When RuAgCo [Pmm2] is calculated with PET-OMat-S (machine-learned potential), the formation energy is 0.42 eV/atom.

We ran LAK on Hf3 Si1 [Cmcm] (remark: doubtful: it includes the strain energy of another functional's geometry) and found that its formation energy is -0.16 eV/atom.